Computed values

1. Li4FeAsO6 [C2]: r2SCAN+U shifted to the HSE06 gap refractive index at 589 nm normal to the ab plane 1.86, refractive index at 589 nm for light polarized at 11° to b 1.95, n (λ = 589 nm, E at 11° to a) 1.95
2. Pt3Au2In8 [Cmmm]: DFT (r2SCAN) enthalpy of formation -0.42 eV per atom